Simulation summary

4H-SiC (P63mc), Mn on Si's site, 4H polytype, quasi-cubic (k) Si site, charge -2, 5 unpaired electrons, no free-carrier scattering, 1e20 defects/cm³, averaged over directions | PBEsol (partly with r2SCAN force constants) + T-matrix and Boltzmann transport (remark: the same calculation in r2SCAN missed its lab check on dopants that give free carriers; the defect's scattering is probably a little low; leaves out scattering by the defect's spin or reorientation) | phonon thermal conductivity at 300 K with defect-induced force-constant changes but no mass difference 262 W/(m·K)